We ran DFT (r2SCAN) on the Mg_i defect in cubic calcium fluoride (in the lowest-energy configuration along its migration path) (remark: a rival form or path lies close; not checked against measurements) and found that its isotropic elastic dipole in charge state +2 with the Fermi level at the VBM (positive for lattice expansion) is 8.9 eV.
We ran DFT (r2SCAN) on the La_i defect in cubic indium phosphide in #216 (in the lowest-energy configuration along its migration path) (remark: a rival form or path lies close; this method missed its lab check) and found that its isotropic elastic dipole in charge state +3 with the Fermi level at the VBM (positive for lattice expansion) is 21.2 eV.